[r2SCAN+rVV10 with HSE06 band edges] Dy₂O₂Te (102)/Ca₂Ge (001) heterostructure (remark: 4f levels left out): valence-band offset (Dy₂O₂Te minus Ca₂Ge) = -1.62 eV, conduction-band offset (Dy₂O₂Te minus Ca₂Ge) = -0.642 eV